Calculated properties

Ba2Sc2O5 (space group P4/mmm) by TASK -> theoretical VBM–CBM gap 3.0 eV